[r2SCAN] Ni6ZnAl (space group P4/mmm): mean Bader charge (Ni) = -0.40 e, mean Bader charge (Zn) = 0.32 e, mean Bader charge (Al) = 2.06 e
[r2SCAN] LaNi4In6 (space group I-42m): mean Bader charge (La) = 1.38 e, mean Bader charge (Ni) = -0.53 e, mean Bader charge (In) = 0.13 e
[r2SCAN+rVV10] TlHIBr (space group R3m): mean Bader charge (Tl) = 0.64 e, mean Bader charge (H) = 0.23 e, mean Bader charge (I) = -0.50 e, mean Bader charge (Br) = -0.38 e
[r2SCAN+rVV10] Ba2ZnCl6 (space group P21/c): mean Bader charge (Ba) = 1.62 e, mean Bader charge (Zn) = 1.21 e, mean Bader charge (Cl) = -0.74 e
[r2SCAN] PbGdAgS3 (space group C2/m): mean Bader charge (Ag) = 0.38 e, mean Bader charge (Pb) = 1.15 e, mean Bader charge (Gd) = 1.92 e, mean Bader charge (S) = -1.15 e
[r2SCAN+rVV10] cubic Rb3Bi (space group Fm-3m): mean Bader charge (Rb) = 0.66 e, mean Bader charge (Bi) = -1.99 e
[r2SCAN+rVV10] Ba3Mg2Sb4 (space group C2/m): mean Bader charge (Ba) = 1.31 e, mean Bader charge (Mg) = 1.51 e, mean Bader charge (Sb) = -1.74 e
[r2SCAN] Sc8CP3Se3 (space group R-3m): mean Bader charge (Sc) = 1.61 e, mean Bader charge (C) = -2.31 e, mean Bader charge (P) = -2.02 e, mean Bader charge (Se) = -1.52 e
[r2SCAN+U] Sr2MnTiO6 (space group P4/mmm): mean Bader charge (Sr) = 1.63 e, mean Bader charge (Mn) = 2.02 e, mean Bader charge (Ti) = 2.38 e, mean Bader charge (O) = -1.27 e
[r2SCAN+U] Sr2LaFe2O7 (space group I4/mmm): mean Bader charge (Sr) = 1.60 e, mean Bader charge (La) = 2.18 e, mean Bader charge (Fe) = 1.93 e, mean Bader charge (O) = -1.32 e
[r2SCAN] YMg4Pt15 (space group P4/mmm): mean Bader charge (Y) = 1.78 e, mean Bader charge (Mg) = 1.66 e, mean Bader charge (Pt) = -0.56 e
[r2SCAN] Zr6O11 (space group Pmm2): mean Bader charge (Zr) = 2.49 e, mean Bader charge (O) = -1.36 e